Crystal & Symmetry & Case & Functional & Remark & Result \\
\hline
AuCuNi₃Sn₂ & P1 & neutral vacancy on the Cu sublattice (VCu), 35-atom host supercell & r²SCAN+SOC & - & density of states within about 0.4 eV of the Fermi level 0.654 states/eV per atom \\
Zn₂ZrF₈(001) surface & C2/m & 4.3 Å thin film & SCAN+rVV10 & doubtful: it includes the strain energy of another functional's geometry & surface energy 0.3 J/m² \\
ScHfZnIn & P4mm & Ga-for-Zn substitution (GaZn), 1 in every 8 substituted & r2SCAN & - & density of states within about 0.4 eV of the Fermi level 0.705 states/eV per atom \\
In₂Si₂O₇ & C2/m & - & CAM-B3LYP & - & computed widest gap near the Fermi level 8.028 eV; computed gap between filled and empty levels 8.028 eV \\
ordered In₀.₂Ga₀.₈As(100) surface & I4̄m2 & 6.1 Å thin film & PBEsol & - & surface energy 0.7 J/m² \\
Mg₂Sc₃Ni₂(110) surface & Cmmm & 7.2 Å thin film & PBEsol & - & net moment 0.1 μB per atom \\
PtSSe & Cm & atomically thin sheet, 2-layer stack & r2SCAN & doubtful & ionization potential 5.4 eV \\
ZnGa₈Al₂ & P4/mmm & neutral vacancy on the Al sublattice (VAl), pure-element reservoirs, 33-atom supercell & PBEsol & doubtful & defect formation energy 0.2 eV \\
MnFe₂Ni₂ & R3̄m & Ru-for-Fe substitution (RuFe), 1 in every 14 substituted & HSE06 & doubtful & net spin moment of the cell 79.94 μB \\
CdInPSe & - & (112̄0)-cut slab, slab thickness of about 8 Å, surface indexed in the ordered cell & r2SCAN & - & ionization potential 5.7 eV \\
ScHf₃Pt₂ & Pmc2₁ & - & PBEsol & - & lowest optical phonon at the zone centre (negative if imaginary) 58.88 cm⁻¹ \\
SrPtO₃ & Cmcm & - & MACE-MPA-0 (machine-learned potential) & - & shear modulus (Hill average) 58.19 GPa; Young's modulus (Hill average) 151.7 GPa; Poisson's ratio (Hill average) 0.303; longitudinal speed of sound in a polycrystal 4.911 km/s; transverse speed of sound in a polycrystal 2.609 km/s; elastic Debye temperature 370.6 K \\